DFT results

We ran DFT-PBEsol on NaLiSe in No. 216 and found that its bulk modulus B_0 is 29 GPa.
We ran DFT-PBEsol on MgCaTe2 in No. 123 and found that its bulk modulus B_0 is 44 GPa.
We ran DFT-PBEsol on Hf2Ti2N3 in No. 139 and found that its bulk modulus B_0 is 232 GPa.
When NaLi2AuI4 in I-42m is calculated with DFT-PBEsol, the bulk modulus B_0 is 18 GPa.
When Co2GaBiO6 in No. 146 is calculated with DFT-PBEsol (remark: not the ground state), the bulk modulus B_0 is 164 GPa.
We ran DFT-PBEsol on PdPt3Ag2Ga2 in No. 107 and found that its bulk modulus B_0 is 182 GPa.
We ran PET-OMat-S (machine-learned potential) on HfAuGa in F-43m and found that its bulk modulus B_0 is 123 GPa.
When LaPdSi in No. 194 is calculated with N12, the bulk modulus B_0 is 103 GPa.